Calculated properties

Cu6Fe2ZrS8 (space group P-4m2)
functional: r2SCAN
remark: not the ground state; doubtful: the average over energy may be far from the value at the Fermi level itself, and can even change the other way
DOS near EF (about ±0.4 eV): 0.469 states/eV per atom

Al4Ga2N5P (space group No. 156)
functional: LDA (VWN)
DOS near EF (about ±0.4 eV): 0.065 states/eV per atom

Ni2PuSi2 (space group No. 139)
functional: PBEsol
DOS near EF (about ±0.4 eV): 1.712 states/eV per atom
maximum site-projected spin moment: 4.693 μ_B

Cu7ScO12 (space group No. 204)
functional: SG4
DOS near EF (about ±0.4 eV): 0.431 states/eV per atom